Calculated properties

formula & symmetry & system & method & remark & result & measured \\
\hline
MgIr2Sn2 & P4/nmm & - & HSE12s & doubtful & mean density of states in a window of roughly ±0.2 eV centred on E$_{F}$ 0.270 states/eV per atom & - \\
VRh7 & P-6m2 & on the lattice of VCo7 & optB86b-vdW & - & mean density of states in a window of roughly ±0.2 eV centred on E$_{F}$ 0.850 states/eV per atom & - \\
tetragonal Au$_{4}$PtZn$_{4}$ & I4/mmm & - & DFT-LDA & - & mean density of states in a window of roughly ±0.2 eV centred on E$_{F}$ 0.340 states/eV per atom & - \\
tetragonal Rh$_{6}$SbTa & P4/mmm & -3.6% uniaxial strain along [110] & HSE06 hybrid DFT & - & mean density of states in a window of roughly ±0.2 eV centred on E$_{F}$ 0.412 states/eV per atom; strain-induced change in total energy 26.28 meV/atom; tension-positive uniaxial stress -16.94 GPa & - \\
orthorhombic Ba$_{3}$Ge$_{2}$Si$_{2}$ & Immm & +1.5% biaxial strain in the (001) plane & DFT (PBEsol) & - & mean density of states in a window of roughly ±0.2 eV centred on E$_{F}$ 0.602 states/eV per atom; strain-induced change in total energy 3.098 meV/atom; mean biaxial stress (tension positive) 1.221 GPa & - \\
Mn5Ni & Amm2 & +3% uniaxial strain along [010] & LAK & - & mean density of states in a window of roughly ±0.2 eV centred on E$_{F}$ 1.234 states/eV per atom & - \\
hexagonal AgBiSr & P-6m2 & - & MS-PBEl & - & mean density of states in a window of roughly ±0.2 eV centred on E$_{F}$ 0.212 states/eV per atom; mean magnitude of the group velocity on the Fermi surface 4.026 10⁵ m/s & - \\
tetragonal Ir$_{4}$Mg$_{3}$Si & I4/mmm & - & WC & - & mean density of states in a window of roughly ±0.2 eV centred on E$_{F}$ 0.347 states/eV per atom & - \\
orthorhombic Co$_{2}$Cu$_{2}$In$_{3}$Sn & Pmm2 & - & DFT (PBEsol) & - & mean density of states in a window of roughly ±0.2 eV centred on E$_{F}$ 0.721 states/eV per atom; spin polarisation of the electronic states near the Fermi level -36.55 %; maximum site-projected spin moment 1.032 μ_B & - \\
rhombohedral AuCu$_{2}$Fe & R-3m & - & optPBE-vdW & - & mean density of states in a window of roughly ±0.2 eV centred on E$_{F}$ 0.644 states/eV per atom; mean magnitude of the group velocity on the Fermi surface 4.463 10⁵ m/s; spin polarisation of the electronic states near the Fermi level -49.87 %; maximum site-projected spin moment 2.703 μ_B & - \\
Rh2Pd & P-3m1 & - & MGGAC & - & mean density of states in a window of roughly ±0.2 eV centred on E$_{F}$ 1.558 states/eV per atom; mean magnitude of the group velocity on the Fermi surface 3.631 10⁵ m/s & - \\
rhombohedral C$_{3}$Ti$_{2}$W$_{2}$ & R-3m & - & optB88-vdW & - & mean density of states in a window of roughly ±0.2 eV centred on E$_{F}$ 0.486 states/eV per atom & - \\
Sc2AuAl & P4/mmm & on the lattice of Sc2AuIn & HISS+SOC & - & mean density of states in a window of roughly ±0.2 eV centred on E$_{F}$ 0.462 states/eV per atom; mean magnitude of the group velocity on the Fermi surface 5.242 10⁵ m/s & - \\
cubic CrTiV$_{2}$ & Fm-3m & - & r2SCAN meta-GGA & - & mean density of states in a window of roughly ±0.2 eV centred on E$_{F}$ 1.604 states/eV per atom; mean magnitude of the group velocity on the Fermi surface 3.515 10⁵ m/s & - \\
orthorhombic BiS$_{3}$Sb$_{3}$Te$_{3}$ & Imm2 & at 2 GPa & r2SCAN meta-GGA & - & mean density of states in a window of roughly ±0.2 eV centred on E$_{F}$ 0.495 states/eV per atom & - \\
cubic BaBiN$_{3}$ & Pm-3m & - & PBEsol+SOC & - & mean density of states in a window of roughly ±0.2 eV centred on E$_{F}$ 1.107 states/eV per atom & - \\
tetragonal Al$_{2}$Co$_{3}$ & P4/mmm & +1.5% biaxial strain in the (001) plane, other dimensions held & rSCAN & - & mean density of states in a window of roughly ±0.2 eV centred on E$_{F}$ 0.550 states/eV per atom; spin polarisation of the electronic states near the Fermi level -30.20 %; maximum site-projected spin moment 2.089 μ_B & - \\
tetragonal SiTe$_{3}$ & P4/mmm & - & r²SCAN+SOC & doubtful & mean density of states in a window of roughly ±0.2 eV centred on E$_{F}$ 0.463 states/eV per atom & - \\
cubic Ba$_{4}$Co & Pm-3m & - & WC & - & mean density of states in a window of roughly ±0.2 eV centred on E$_{F}$ 1.563 states/eV per atom & - \\
monoclinic MoS$_{2}$Se$_{2}$Sn & Pm & at 4 GPa & DFT-LDA & - & mean density of states in a window of roughly ±0.2 eV centred on E$_{F}$ 0.399 states/eV per atom & - \\
tetragonal FeV & P4/mmm & - & DFT-LDA & - & mean density of states in a window of roughly ±0.2 eV centred on E$_{F}$ 1.521 states/eV per atom; mean magnitude of the group velocity on the Fermi surface 2.555 10⁵ m/s; spin polarisation of the electronic states near the Fermi level 55.23 %; maximum site-projected spin moment 0.668 μ_B & FeV (Pm-3m): ordered moment = 0.9 μB (for Fe, ordered alloy, sublattice average, slight atomic disorder, neutron diffraction) \\
tetragonal Mo$_{3}$Ni$_{2}$W$_{3}$ & P4mm & +4.5% shear strain between [001] and [110] & DFT-LDA & - & mean density of states in a window of roughly ±0.2 eV centred on E$_{F}$ 0.822 states/eV per atom & - \\
rhombohedral bismuth & R-3m & +2% biaxial strain in the (10-10) plane, other dimensions held & rev-vdW-DF2 & - & mean density of states in a window of roughly ±0.2 eV centred on E$_{F}$ 0.126 states/eV per atom & - \\
HfZr2O & C2 & - & optB88-vdW & - & mean density of states in a window of roughly ±0.2 eV centred on E$_{F}$ 0.681 states/eV per atom & - \\
tetragonal AgCu & P4/mmm & - & DFT (PBEsol) & - & mean density of states in a window of roughly ±0.2 eV centred on E$_{F}$ 0.287 states/eV per atom; mean magnitude of the group velocity on the Fermi surface 10.01 10⁵ m/s; VRH shear modulus G 43.22 GPa; Hill-averaged Young's modulus 117.4 GPa; elastic modulus C$_{11}$ 210.8 GPa; elastic modulus C$_{12}$ 85.87 GPa & - \\
monoclinic Mo$_{3}$Ru & P2$_{1}$/m & - & rSCAN & - & mean density of states in a window of roughly ±0.2 eV centred on E$_{F}$ 0.848 states/eV per atom & - \\
monoclinic Hg$_{4}$La$_{3}$Zn$_{2}$ & C2/m & - & vdW-DF2 & - & mean density of states in a window of roughly ±0.2 eV centred on E$_{F}$ 0.780 states/eV per atom & - \\
orthorhombic GeTa$_{2}$Ti & Cmcm & - & DFT (PBEsol) & - & mean density of states in a window of roughly ±0.2 eV centred on E$_{F}$ 0.722 states/eV per atom; VRH shear modulus G 57.39 GPa; Hill-averaged Young's modulus 155.8 GPa; isotropic Poisson ratio (VRH) 0.357; longitudinal sound velocity v$_{l}$ (polycrystalline) 4.581 km/s; speed of sound (shear waves, polycrystal) 2.159 km/s & - \\
tetragonal Rh$_{2}$TaTi & P4/mmm & - & TM & - & mean density of states in a window of roughly ±0.2 eV centred on E$_{F}$ 1.101 states/eV per atom; mean magnitude of the group velocity on the Fermi surface 4.059 10⁵ m/s & - \\
tetragonal Ag$_{6}$SbTa & P4/mmm & - & r2SCAN meta-GGA & - & mean density of states in a window of roughly ±0.2 eV centred on E$_{F}$ 0.560 states/eV per atom; VRH shear modulus G 22.69 GPa; Hill-averaged Young's modulus 63.56 GPa; elastic modulus C$_{11}$ 140.4 GPa; elastic modulus C$_{12}$ 81.31 GPa; elastic modulus C$_{13}$ 101.7 GPa & - \\
trigonal Mo$_{4}$Nb$_{3}$Ta$_{2}$ & P-3m1 & - & LDA (VWN) & doubtful & mean density of states in a window of roughly ±0.2 eV centred on E$_{F}$ 0.665 states/eV per atom & - \\
tetragonal IrTi & - & - & WC & - & mean density of states in a window of roughly ±0.2 eV centred on E$_{F}$ 0.989 states/eV per atom; mean magnitude of the group velocity on the Fermi surface 4.303 10⁵ m/s & - \\